Calculated properties

| Formula | Symmetry | Functional | Remark | Result |
|---|---|---|---|---|
| ScSe3 | Cmcm, orthorhombic | r²SCAN, intrinsic part, bands filled at 300 K | - | intrinsic spin Hall conductivity calculated with r²SCAN 64 ħ/e S/cm; r2SCAN spin Hall conductivity with spin polarization parallel to the spin current 86 ħ/e S/cm |
| hafnium digermanide (HfGe2) | Cmcm, orthorhombic | r²SCAN, intrinsic part, bands filled at 300 K | - | intrinsic spin Hall conductivity calculated with r²SCAN -618 ħ/e S/cm; r2SCAN spin Hall conductivity with spin polarization parallel to the spin current 135 ħ/e S/cm |
| Mo9Se11 | Cmcm | r²SCAN, intrinsic part, bands filled at 300 K | without its moments | intrinsic spin Hall conductivity calculated with r²SCAN -139 ħ/e S/cm; r2SCAN spin Hall conductivity with spin polarization parallel to the spin current 113 ħ/e S/cm |
| HfVP | Pnma, orthorhombic | r²SCAN, intrinsic part, bands filled at 300 K | - | intrinsic spin Hall conductivity calculated with r²SCAN -668 ħ/e S/cm; r2SCAN spin Hall conductivity with spin polarization parallel to the spin current 101 ħ/e S/cm |
| Ta5Al3C | P6_3/mcm, hexagonal | r²SCAN, intrinsic part, bands filled at 300 K | - | intrinsic spin Hall conductivity calculated with r²SCAN -1355 ħ/e S/cm; r2SCAN spin Hall conductivity with spin polarization parallel to the spin current 406 ħ/e S/cm |
| Li3MgAu2 | P-3m1, trigonal | r²SCAN, intrinsic part, bands filled at 300 K | - | intrinsic spin Hall conductivity calculated with r²SCAN 222 ħ/e S/cm; r2SCAN spin Hall conductivity with spin polarization parallel to the spin current 61 ħ/e S/cm |
| YZnGe | P6_3/mmc, hexagonal | r²SCAN, intrinsic part, bands filled at 300 K | - | intrinsic spin Hall conductivity calculated with r²SCAN -4 ħ/e S/cm |
| Sr5Si7 | P2_1/m, monoclinic | r²SCAN, intrinsic part, bands filled at 300 K | - | intrinsic spin Hall conductivity calculated with r²SCAN -21 ħ/e S/cm; r2SCAN spin Hall conductivity with spin polarization parallel to the spin current 39 ħ/e S/cm |
| WRh5 | P-62m | r²SCAN, intrinsic part, bands filled at 300 K | - | intrinsic spin Hall conductivity calculated with r²SCAN 570 ħ/e S/cm; r2SCAN spin Hall conductivity with spin polarization parallel to the spin current 542 ħ/e S/cm |
| bcc barium | - | r²SCAN, intrinsic part, bands filled at 300 K | - | intrinsic spin Hall conductivity calculated with r²SCAN 258 ħ/e S/cm; r2SCAN spin Hall conductivity with spin polarization parallel to the spin current 0 ħ/e S/cm |
| Hf5Sn2 | Ibam, orthorhombic | r²SCAN, intrinsic part, bands filled at 300 K | - | intrinsic spin Hall conductivity calculated with r²SCAN -13 ħ/e S/cm; r2SCAN spin Hall conductivity with spin polarization parallel to the spin current 18 ħ/e S/cm |
| hexagonal tungsten carbide | P-6m2, hexagonal | r²SCAN, intrinsic part, bands filled at 300 K | - | intrinsic spin Hall conductivity calculated with r²SCAN -42 ħ/e S/cm; r2SCAN spin Hall conductivity with spin polarization parallel to the spin current 201 ħ/e S/cm |